Simulation summary

ZnRuTeO<sub>6</sub> (P4<sub>2</sub>nm, no. 102), at 300 kelvin / DFT-r2SCAN / upper cut-off frequency enclosing 50% of the integrated spectral thermal conductivity κ(ω) for 100 nm grains: 108 cm⁻¹ / upper cut-off frequency enclosing 90% of the integrated spectral thermal conductivity κ(ω) for 100 nm grains: 222 cm⁻¹
ZrSi<sub>2</sub>O<sub>6</sub> (C2/c, no. 15), at 600 kelvin / DFT-r2SCAN / upper cut-off frequency enclosing 50% of the integrated spectral thermal conductivity κ(ω) for 100 nm grains: 97 cm⁻¹ / upper cut-off frequency enclosing 90% of the integrated spectral thermal conductivity κ(ω) for 100 nm grains: 546 cm⁻¹
CsAuPSeS<sub>2</sub> (C2/m, no. 12), at 300 kelvin / r2SCAN+rVV10 / upper cut-off frequency enclosing 50% of the integrated spectral thermal conductivity κ(ω) for 100 nm grains: 28 cm⁻¹ / upper cut-off frequency enclosing 90% of the integrated spectral thermal conductivity κ(ω) for 100 nm grains: 72 cm⁻¹
wolframite-type MnMoO4 (P2/c), at 300 K / r2SCAN+U / upper cut-off frequency enclosing 50% of the integrated spectral thermal conductivity κ(ω) for 100 nm grains: 97 cm⁻¹ / upper cut-off frequency enclosing 90% of the integrated spectral thermal conductivity κ(ω) for 100 nm grains: 286 cm⁻¹
Lu<sub>2</sub>GeO<sub>5</sub> (Pnma, no. 62), at 300 kelvin / DFT-r2SCAN / upper cut-off frequency enclosing 50% of the integrated spectral thermal conductivity κ(ω) for 100 nm grains: 75 cm⁻¹ / upper cut-off frequency enclosing 90% of the integrated spectral thermal conductivity κ(ω) for 100 nm grains: 211 cm⁻¹
AgAlSnSe4 (I-4), at 300 K / r2SCAN+rVV10 / upper cut-off frequency enclosing 50% of the integrated spectral thermal conductivity κ(ω) for 100 nm grains: 32 cm⁻¹ / upper cut-off frequency enclosing 90% of the integrated spectral thermal conductivity κ(ω) for 100 nm grains: 69 cm⁻¹
Mg<sub>2</sub>NiNb<sub>2</sub>O<sub>8</sub> (C2/c, no. 15), at 300 kelvin / r2SCAN+U / upper cut-off frequency enclosing 50% of the integrated spectral thermal conductivity κ(ω) for 100 nm grains: 90 cm⁻¹ / upper cut-off frequency enclosing 90% of the integrated spectral thermal conductivity κ(ω) for 100 nm grains: 307 cm⁻¹
MnCN<sub>2</sub> (R-3m, no. 166), at 600 kelvin / DFT-r2SCAN / upper cut-off frequency enclosing 50% of the integrated spectral thermal conductivity κ(ω) for 100 nm grains: 109 cm⁻¹ / upper cut-off frequency enclosing 90% of the integrated spectral thermal conductivity κ(ω) for 100 nm grains: 241 cm⁻¹
Zr<sub>2</sub>RuPdBi<sub>2</sub> (I-42d, no. 122), at 300 kelvin / DFT-r2SCAN / upper cut-off frequency enclosing 50% of the integrated spectral thermal conductivity κ(ω) for 100 nm grains: 59 cm⁻¹ / upper cut-off frequency enclosing 90% of the integrated spectral thermal conductivity κ(ω) for 100 nm grains: 102 cm⁻¹
BaCa<sub>2</sub>V<sub>2</sub>O<sub>8</sub> (R-3, no. 148), at 600 kelvin / DFT-r2SCAN / upper cut-off frequency enclosing 50% of the integrated spectral thermal conductivity κ(ω) for 100 nm grains: 98 cm⁻¹ / upper cut-off frequency enclosing 90% of the integrated spectral thermal conductivity κ(ω) for 100 nm grains: 806 cm⁻¹
Ba2MgReN4 (P21/m), at 600 K / DFT-r2SCAN / upper cut-off frequency enclosing 50% of the integrated spectral thermal conductivity κ(ω) for 100 nm grains: 54 cm⁻¹ / upper cut-off frequency enclosing 90% of the integrated spectral thermal conductivity κ(ω) for 100 nm grains: 147 cm⁻¹
BaMnPF (P4/nmm, no. 129), at 300 kelvin / DFT-r2SCAN / upper cut-off frequency enclosing 50% of the integrated spectral thermal conductivity κ(ω) for 100 nm grains: 75 cm⁻¹ / upper cut-off frequency enclosing 90% of the integrated spectral thermal conductivity κ(ω) for 100 nm grains: 186 cm⁻¹